{"compound": "HCO on the (0001) surface of ruthenium precovered with 9.8 CO species per nm²", "system": "slab cell with a surface area of 1.02 nm²", "method": "optB88-vdW//rev-vdW-DF2", "remark": "the same calculation in rev-vdW-DF2 missed its lab check on clean surfaces; an adsorbed state may be short-lived", "ΔΔE_ads vs. clean surface (positive = weaker binding) [eV]": 0.16}
{"compound": "reaction MoH2Cp2* → MoH2(Cp)* + (Cp)* on Mo(110) precovered with 6.8 O per nm²", "system": "slab cell with a surface area of 1.75 nm²", "method": "rev-vdW-DF2", "remark": "this method missed its lab check on clean surfaces' barriers", "activation barrier relative to the adsorbed reactant [eV]": 0.06, "ETS − E(gas-phase reactant) [eV]": -2.99}
{"compound": "zinc blende gallium arsenide", "space_group": "F-43m, no. 216", "system": "vacancy on the arsenic sublattice neighboring interstitial hydrogen, charge +2, atom: Ga with 1 H at 1.61 Å and 3 As at 2.46 Å, 1.6 Å from the defect", "method": "r2SCAN ΔSCF", "remark": "such values missed their lab check, which had only other elements; one k-point can split like atoms by about 0.3 eV", "Ga 2p XPS chemical shift relative to the defect-free host [eV]": 0.33, "initial-state Ga 2p binding-energy shift with respect to the pristine crystal [eV]": 0.26, "final-state contribution to the Ga 2p core-level shift relative to the perfect crystal [eV]": 0.07}
{"compound": "one Hf adatom on free-standing monolayer h-BN with a four-atom hole (one N and its three neighbours) whose 6 rim atoms each carry one H", "method": "rev-vdW-DF2 on r2SCAN+rVV10 geometries", "remark": "the same calculation in r2SCAN+rVV10 missed its lab check; a lower state that displaces an atom of the sheet isn't counted", "E_bind at the most favourable binding site, free-atom reference, positive when bound [eV]": 0.90, "most favourable site energy, adatom on the perfect sheet taken as zero [eV]": -0.13}